When Au on the Si site near the interface of SiO<sub>2</sub> on Si(001) (Si side of interface 1, d = 3.6 Å) is calculated with hybrid DFT (HSE06) (remark: one site in one model; shallow levels aren't counted), the thermodynamically stable charge state with the Fermi level at the Si valence band maximum is 1 e and the stable charge state at the Si CBM is -1 e.